First-principles data

O interstitial in amorphous In-Zn-O (In:Zn = 1:1) (at a site where it rests at charge 0 as a peroxide ion, with O bonded to Zn at 1.99 Å, In at 2.13 Å, Zn at 2.46 Å, and O bonded to Zn at 1.94 Å, In at 2.42 Å, Fermi level at the conduction band minimum, against ½O2) was studied in HISS (remark: a learned potential made the glass; not checked against measurements, and a related check on crystals missed; a single hole may be bound too weakly; one site in one model; a lower form of another sort isn't counted), where its defect formation energy, q = -1 equals -0.04 eV.

SiH3SiH2 adsorbed on Co/Si-terminated CoSi(100) precovered with 1.9 (Cp) per nm² (1.56 nm² cell) was studied in rev-vdW-DF2 (remark: this method missed its lab check on clean surfaces), where its formation energy ΔE$_{f}$ with respect to gaseous SiH$_{4}$ and H$_{2}$ equals -2.44 eV.

interstitial O in amorphous In-Ga-Zn-O with an In:Ga:Zn atomic ratio of 1:3:6 (at a site where it rests at charge 0 as a peroxide ion, with O bonded to Ga at 1.92 Å, Zn at 2.02 Å, and O bonded to Zn at 2.05 Å, Zn at 2.06 Å, In at 2.65 Å, Fermi level at the conduction band minimum, against ½O2) was studied in HISS (remark: a learned potential made the glass; not checked against measurements, and a related check on crystals missed; one site in one model; a lower form exists), where its defect formation energy, q = -2 equals -2.18 eV.

La on Si's site near the interface of SiO2 on Si(001) (model 3) (2.0 Å into the amorphous SiO2 from interface 2, at a site bonded to 4 O, Fermi level at the VBM of Si, against double hcp La and Si) was studied in HSE (remark: one site in one model; a hybrid's energy for a metal is a doubtful reference; not checked against measurements), where its formation energy (q = -1) equals 0.66 eV.

Ti(CH$_{3}$)$_{2}$(ads) on the mixed Si–Ti termination of C54-TiSi$_{2}$(131) (unit cell edges a < b < c) was studied in optB88-vdW//rev-vdW-DF2 (remark: the same calculation in rev-vdW-DF2 missed its lab check), where its ΔE$_{f}$ (vs. Ti(s), CH$_{4}$(g), H$_{2}$(g)) equals -0.85 eV.

Within optB88-vdW//rev-vdW-DF2, Ir(100) with adsorbed CCHCHCO (remark: the same calculation in rev-vdW-DF2 missed its lab check) is found to have a formation energy (gas-phase references: CH$_{4}$, H$_{2}$O, H$_{2}$) of 3.82 eV.

a near-interfacial H_i defect in the a-Al$_{2}$O$_{3}$/single-layer MoS$_{2}$ heterostructure (0.3 Å into the monolayer MoS2 from interface 2, bonded to 1 O at charge +1, bonded to 1 S at charge -1, Fermi level at the VBM of monolayer MoS2, against H2 molecules) was studied in HSE06+D3(BJ) (remark: one site in one model; not checked against measurements), where its formation energy (q = 0) equals 1.30 eV and its formation energy (q = -1) equals 3.21 eV.

Within HISS, O interstitial in amorphous Ga-Zn-O (Ga:Zn = 5:1) (site where it relaxes to a peroxide ion in the 0 charge state, one O coordinated to Ga at 1.92 and 2.02 Å, the other to Zn at 1.99 Å and Ga at 2.05 Å, Fermi level at the CBM, relative to ½O$_{2}$) (remark: a learned potential made the glass; not checked against measurements, and a related check on crystals missed; a single hole may be bound too weakly; one site in one model) is found to have a defect formation energy, q = -1 of -0.77 eV.

interstitial H in amorphous In-Ga-Mg-O with an In:Ga:Mg atomic ratio of 1:1:1 (averaged over sites, E$_{F}$ = CBM, ½H$_{2}$ reference) was studied in HSE06 (relaxed in HSE06) (remark: a learned potential made the glass; not checked against measurements; some of its traps are shallow in r2SCAN, and may ionise in a larger cell), where its defect formation energy, q = -1 equals 0.27 eV.

the SiHCl$_{2}$ adsorbate on the Si termination of Mo$_{3}$Si(110) with an existing PF$_{3}$ adlayer (3.7 PF$_{3}$ nm⁻²) (supercell area of 1.35 nm²) was studied in RPBE//rev-vdW-DF2 (remark: the same calculation in rev-vdW-DF2 missed its lab check on clean surfaces), where its formation energy (gas-phase references: HCl, SiH$_{4}$, H$_{2}$) equals -1.05 eV and its coverage-induced change in adsorption energy from the clean surface (positive if weaker) equals 0.97 eV.

Within RPBE//rev-vdW-DF2, COOH adsorbed on the Ru(0001) surface precovered with 2.9 × 10^14 PF$_{3}$/cm² (supercell area of 1.02 nm²) (remark: the same calculation in rev-vdW-DF2 missed its lab check on clean surfaces) is found to have a formation energy (gas-phase references: H$_{2}$O, CH$_{4}$, H$_{2}$) of 1.98 eV and a coverage-induced change in adsorption energy from the clean surface (positive if weaker) of 0.11 eV.

Within r2SCAN+rVV10//rev-vdW-DF2, cyclo-CH(SiCl)CHCHCHCH/Ti$_{5}$Si$_{3}$(0001) (Si/Ti termination) (remark: the same calculation in rev-vdW-DF2 missed its lab check; run without spin, with rev-vdW-DF2's change with spin added; the program warned about an electronic state; some starts fell apart, so it may be short-lived) is found to have a formation energy relative to HCl(g), SiH$_{4}$(g), CH$_{4}$(g) and H$_{2}$(g) of 3.57 eV.